Simulation summary

DFT (LDA) run on As4SeS5, 2D form finished: CBM depth below vacuum = 3.69 eV
HSE06@PBE run on CuPt-ordered GaAlAs2 (R3m), (11-20) surface, 8.1 Å film finished: CBM depth below vacuum = 3.78 eV
rev-vdW-DF2 run on Zr2SSe3 (No. 8), 2D form, 1 layer finished: CBM depth below vacuum = 5.37 eV
DFT-PBE run on Na2BiSbO4 (C2), (100) surface, 5.9 Å film finished: CBM depth below vacuum = 3.26 eV
DFT (LDA) run on CdHgS2 (P3m1), (11-20) surface, 8.4 Å film finished: CBM depth below vacuum = 4.69 eV
PBE+D3(BJ) run on TlGaSeTe (No. 160), 2D form, 1 layer (remark: doubtful) finished: CBM depth below vacuum = 4.82 eV
DFT-PBEsol run on PdHfO3 (No. 148), (11-20)-oriented surface, 11.0 Å film (remark: doubtful: the cells may differ in a second way, such as a distortion that only some of them made, so their differences needn't come from the stated change) finished: CBM depth below vacuum = 5.44 eV
DFT-PBE run on Nb3N5 (No. 63), (001)-oriented surface, 15.5 Å film finished: CBM depth below vacuum = 3.76 eV
HSE06@PBE run on SnO (No. 31), 2D form, 3 layers finished: CBM depth below vacuum = 3.03 eV; vs experiment: SnO (P4/nmm): electron affinity = 3.8 eV (printed film about 4 nm thick, UPS)
optB88-vdW run on TiS2 (No. 164), 2D form, 1 layer finished: CBM depth below vacuum = 5.80 eV
DFT (LDA) run on ZnSe, (110)-oriented film, about 8 Å thick, with Te for the outermost Se finished: CBM depth below vacuum = 3.59 eV
DFT (LDA) run on ferroelectric orthorhombic HfO2, (100)-oriented surface, 10.4 Å film finished: CBM depth below vacuum = 3.29 eV; vs experiment: HfO2 (phase not stated): electron affinity = 2.5 eV